First-principles data

## dicobalt hexacarbonyl tert-butylacetylene adsorbed on bare β-Si3N4(0001), molecular adsorption, coverage 0.67 nm⁻²
r2SCAN+rVV10 results
remark: partly dissociated, with a bond stretched by over 18%; the surface is metastable, as it has a lower form; at best metastable, as a reacted form is lower in r2SCAN+rVV10; a bond of the surface opens
largest change in d(C–O) from the free to the adsorbed molecule: 0.193 angstrom
largest change in Co–Co bond distance upon adsorption: 0.156 angstrom

## c-Si, F–S defect pair (F_i–S_Si), charge 0, spin 1/2, about Cs symmetry, nucleus: F with 1 Si at 1.62 Å, part of the defect, 3.24 Å from the atom with the most spin
DD-PBE0 on HSE06 geometries results
remark: probably depends on the cell's size; sensitive to the k-mesh
site spin magnetisation (Voronoi-cell integration): 0.017 electrons

## monoclinic HfO2(010) between TiN(001) electrodes with 7.5 more O per nm², added N atom (bonded to 1 N at 1.40 Å and 3 Ti at 2.04 to 2.16 Å; in the electrode's outer plane) at interstitial N (in the electrode's outer plane) in a stack
r2SCAN ΔSCF results
remark: atoms' shifts narrowly missed their lab check; one small model of the interface; includes a wider rearrangement of the stack
N 1s XPS peak position in binding energy (E_F = 0, calibrated to one measured peak): 397.41 eV
N 1s core-level shift (CLS) referenced to the mean binding energy within the electrode in the absence of the defect: 0.35 eV

## Pd impurity at the Σ9 (221)[1-10] symmetric tilt grain boundary in body-centered cubic Mo, solute at its minimum-energy site, area per solute 0.89 nm²
r²SCAN results
shortest Pd–Mo interatomic distance involving the solute: 2.46 angstrom
Q_Bader(Pd solute): -1.06 e
site volume of the Pd solute from Voronoi tessellation: 15.0 Å^3